Calculated properties

| Compound | System | Functional | Remark | Result |
|---|---|---|---|---|
| the gas-phase protolysis MoCp(CO)2(NO) + HI → MoI(CO)2(NO) + CpH | - | ωB97X-D3(BJ) | - | Mo-C distance (reacting bond in the first reactant) 2.34 Å; Mo-C Mayer bond order (reacting bond in the first reactant) 1.78; Hirshfeld charge on the Mo in the first reactant 0.36 e; H-I distance (reacting bond in the second reactant) 1.61 Å; H-I Mayer bond order (reacting bond in the second reactant) 0.99 |
| intermediate of the gas-phase ligand exchange MoH2Cp2 + AlH3 → MoH3Cp + AlH2Cp | on the singlet surface, new bonds made with the old ones still present | ωB97X-D3(BJ) | - | Mo-C distance (bond that the reaction breaks) 2.24 Å; Mo-C Mayer bond order (bond that the reaction breaks) 2.51; Al-H distance (bond that the reaction breaks) 1.77 Å; Al-H Mayer bond order (bond that the reaction breaks) 0.32; Mo-H distance (bond that the reaction forms) 1.73 Å; Mo-H Mayer bond order (bond that the reaction forms) 0.63 |
| the reactant complex of the gas-phase reaction Mo(MeCp)(CO)2(NO) + C6H5OH → Mo(OC6H5)(CO)2(NO) + MeCpH | singlet; second reactant: a molecular model of a phenolic hydroxyl; surface modeled: an oxidised carbon mask, or a resist; MeCpH: 1-methylcyclopentadiene | ωB97X-D3(BJ) | - | Mo-C distance (bond that the reaction breaks) 2.33 Å; Mo-C Mayer bond order (bond that the reaction breaks) 1.79; H-O distance (bond that the reaction breaks) 0.97 Å; H-O Mayer bond order (bond that the reaction breaks) 0.94; Mo-O distance (bond that the reaction forms) 4.47 Å; Mo-O Mayer bond order (bond that the reaction forms) 0.00 |
| gaseous Mo(C2H4)⁻ | quartet, anion of: (ethylene)molybdenum | ωB97X-D3(BJ) | a ground state's spin is unsure | Mo-C distance (center to ligand) 2.124 Å |
| gaseous Mo(CO)(PMe3)⁺ | sextet, cation of: carbonyl(trimethylphosphine)molybdenum | ωB97X-D3(BJ) | - | Mo-C distance (center to ligand) 2.235 Å; Mo-P distance 2.567 Å; C-Mo-P angle 180 degrees |
| the transition state of the gas-phase protolysis MoCp(CO)2(NO) + HI → MoI(CO)2(NO) + CpH | singlet path | ωB97X-D3(BJ) | - | Mo-C distance (breaking bond) 2.38 Å; Mo-C Mayer bond order (breaking bond) 1.63; H-I distance (breaking bond) 2.03 Å; H-I Mayer bond order (breaking bond) 0.49; Mo-I distance (forming bond) 3.70 Å; Mo-I Mayer bond order (forming bond) 0.17 |
| gaseous Mo(CO)3⁻ | doublet, anion of: tricarbonylmolybdenum | ωB97X-D3(BJ) | - | Mo-C distance (center to ligand) 1.902 Å; C-Mo-C angle 84 degrees |
| gas-phase reaction MoCl5 + Si(CH3)(OSiH3)3 → Mo(CH3)Cl4 + SiCl(OSiH3)3 | second reactant: a molecular model of a methyl; surface modeled: a low-k organosilicate | ωB97X-D3(BJ) | - | Mo-C distance (new bond in the first product) 2.09 Å; Mo-C Mayer bond order (new bond in the first product) 1.12; Hirshfeld charge on the Mo in the first product 0.66 e; Si-Cl distance (new bond in the second product) 2.06 Å; Si-Cl Mayer bond order (new bond in the second product) 1.12; Hirshfeld charge on the Si at the reaction site in the second product 0.57 e |
| gaseous MoEtCl3⁻ | quartet, anion of: trichloro(ethyl)molybdenum | ωB97X-D3(BJ) | - | Mo-C distance (center to ligand) 2.102 Å; shortest Mo-Cl distance (center to ligand) 2.328 Å; longest Mo-Cl distance (center to ligand) 2.395 Å; smallest C-Mo-Cl angle 95 degrees; largest C-Mo-Cl angle 109 degrees; smallest Cl-Mo-Cl angle 102 degrees |